Computed values

## amorphous InGaZnO4 (cooled at 270 K/ps), Zn atom (bonded to 4 O; 3.76 Å from the defect) at an O vacancy (charge 0; the missing O was bonded to 1 In and 2 Ga; nearest metals Ga at 1.4 Å, Ga at 1.5 Å, In at 2.3 Å, In at 3.3 Å and In at 3.7 Å)
LAK on r2SCAN geometries results
remark: such values missed their lab check; a learned potential made the glass; includes a lasting rearrangement of the glass
quadrupole coupling C_Q of ⁶⁷Zn: 24.4 MHz

## a-InGaZnO (In:Ga:Zn = 5:1:6), Zn atom (bonded to 4 O; 3.17 Å from the defect) at an O vacancy (charge +2; the missing O was bonded to 2 In and 1 Ga; nearest metals In at 2.2 Å, Ga at 2.5 Å, Zn at 3.2 Å, Zn at 3.3 Å and In at 3.3 Å)
r2SCAN meta-GGA results
remark: such values missed their lab check; a learned potential made the glass; includes a lasting rearrangement of the glass
quadrupole coupling C_Q of ⁶⁷Zn: 26.4 MHz
field-gradient asymmetry η: 0.61

## a-InGaZnO (In:Ga:Zn = 1:3:6), Zn atom (bonded to 3 O at 1.84 to 1.92 Å), defect-free, melt-quenched sample 3
LAK on r2SCAN geometries results
remark: such values missed their lab check; a learned potential made the glass
quadrupole coupling C_Q of ⁶⁷Zn: 58.5 MHz

## a-InGaZnO (In:Ga:Zn = 1:1:2), Zn atom (bonded to 4 O; 2.47 Å from the defect) at an O vacancy holding two H (charge +2; as one H on metal and a hydroxyl; the missing O was bonded to 2 In and 2 Zn; nearest metals In at 2.0 Å, Zn at 2.5 Å, In at 2.8 Å, Zn at 3.1 Å and Zn at 3.5 Å)
HSE06 on r2SCAN geometries results
remark: such values missed their lab check; a learned potential made the glass
quadrupole coupling C_Q of ⁶⁷Zn: 23.6 MHz

## amorphous In-Ga-Zn oxide (In:Ga:Zn = 3:1:1), Zn atom (bonded to 4 O; to 5 O without the defect; 2.56 Å from the defect) at an O vacancy holding one H (charge -1; as H on metal; the missing O was bonded to 2 In and 2 Zn; nearest metals Zn at 2.0 Å, In at 2.3 Å, In at 2.4 Å, Ga at 2.5 Å and Zn at 2.6 Å)
LAK on r2SCAN geometries results
remark: such values missed their lab check; a learned potential made the glass; it may ionize in a larger cell; metals trap two of the electrons, and in HSE06 such forms are almost never as stable as charge +1
quadrupole coupling C_Q of ⁶⁷Zn: 15.5 MHz

## a-InGaZnO (In:Ga:Zn = 3:1:2), Zn atom (bonded to 4 O at 1.92 to 2.02 Å), defect-free, melt-quenched sample 3
r2SCAN with semicore states results
remark: such values missed their lab check; a learned potential made the glass
quadrupole coupling C_Q of ⁶⁷Zn: 20.8 MHz

## a-InGaZnO (In:Ga:Zn = 4:2:3), Zn atom (bonded to 4 O at 1.87 to 2.03 Å), defect-free, melt-quenched sample 2
HSE06 on r2SCAN geometries results
remark: such values missed their lab check; a learned potential made the glass
quadrupole coupling C_Q of ⁶⁷Zn: 21.0 MHz

## amorphous In-Zn-O with In:Zn = 1:3, Zn atom (neighbours O at 1.98, 2.00, 2.03 and 2.06 Å; nearest metal Zn at 2.81 Å; 2.42 Å from the defect) at interstitial H (charge +1; as a hydroxyl; nearest metals Zn at 2.4 Å, Zn at 2.4 Å, Zn at 2.4 Å, In at 2.5 Å and In at 2.7 Å)
r2SCAN meta-GGA results
remark: such values missed their lab check; a learned potential made the glass
quadrupole coupling C_Q of ⁶⁷Zn: 21.0 MHz
field-gradient asymmetry η: 0.02

## amorphous In-Zn-O with In:Zn = 5:1, Zn atom (bonded to 4 O at 1.91 to 2.03 Å), defect-free, melt-quenched sample 1
r2SCAN with semicore states results
remark: such values missed their lab check; a learned potential made the glass
quadrupole coupling C_Q of ⁶⁷Zn: 20.0 MHz

## amorphous In-Zn-O with In:Zn = 2:1, Zn atom (bonded to 4 O; 2.93 Å from the defect) at interstitial H (charge -1; as H on metal; nearest metals In at 1.8 Å, In at 1.9 Å, Zn at 2.9 Å, In at 3.0 Å and Zn at 3.4 Å)
HSE06 on r2SCAN geometries results
remark: such values missed their lab check; a learned potential made the glass; usually not the lowest form at this charge
quadrupole coupling C_Q of ⁶⁷Zn: -17.5 MHz

## amorphous Ga-Zn-O with Ga:Zn = 1:5, Zn atom (bonded to 4 O; 2.12 Å from the defect) at an O vacancy (charge +2; the missing O was bonded to 1 Ga and 3 Zn; nearest metals Zn at 2.1 Å, Zn at 2.2 Å, Zn at 2.3 Å, Ga at 2.4 Å and Zn at 3.5 Å)
LAK on r2SCAN geometries results
remark: such values missed their lab check; a learned potential made the glass; includes a lasting rearrangement of the glass
quadrupole coupling C_Q of ⁶⁷Zn: 35.7 MHz

## amorphous In-Zn oxide (In:Zn = 1:2), Zn atom (bonded to 3 O; 3.29 Å from the defect) at an O vacancy holding two H (charge +2; as one H on metal and a hydroxyl; the missing O was bonded to 2 In and 2 Zn; nearest metals Zn at 2.0 Å, In at 2.1 Å, In at 2.6 Å, Zn at 3.0 Å and Zn at 3.0 Å)
r2SCAN meta-GGA results
remark: such values missed their lab check; a learned potential made the glass
quadrupole coupling C_Q of ⁶⁷Zn: 53.1 MHz
field-gradient asymmetry η: 0.07